FrScS<sub>2</sub> [R-3m, no. 166]
functional: r²SCAN+rVV10
formation enthalpy: -1.95 eV/atom

Sr(OH)I [C2/m, no. 12]
functional: r2SCAN meta-GGA
formation enthalpy: -2.04 eV/atom

Y<sub>6</sub>CoI<sub>10</sub> [P-1, no. 2]
functional: r²SCAN+rVV10
formation enthalpy: -1.38 eV/atom

K3Cr2Cl9 [P63/m]
functional: r²SCAN+U+rVV10
formation enthalpy: -1.81 eV/atom
lab value: K3Cr2Cl9 (phase not stated): formation enthalpy -568 kcal/mol

Sc2Ag3Sn3 [Pmmm]
functional: r2SCAN meta-GGA
formation enthalpy: -0.32 eV/atom

Na<sub>2</sub>LiTlCl<sub>6</sub> [R3, no. 146]
functional: r²SCAN+rVV10
formation enthalpy: -1.65 eV/atom

NbPt<sub>12</sub>Sn<sub>3</sub> [P4/mmm, no. 123]
functional: r2SCAN meta-GGA
formation enthalpy: -0.46 eV/atom

CsSrLaBr6 [P-31c]
functional: r²SCAN+rVV10
formation enthalpy: -2.23 eV/atom

CuUI<sub>6</sub> [C2, no. 5]
functional: r²SCAN+rVV10
formation enthalpy: -0.74 eV/atom

Zr<sub>2</sub>MnPd<sub>9</sub> [P4/mmm, no. 123]
functional: r2SCAN meta-GGA
formation enthalpy: -0.70 eV/atom

Pd2GaAl4 [R-3m]
functional: r2SCAN meta-GGA
formation enthalpy: -0.47 eV/atom

WRh<sub>2</sub>Zn [P4/mmm, no. 123]
functional: r2SCAN meta-GGA
formation enthalpy: -0.35 eV/atom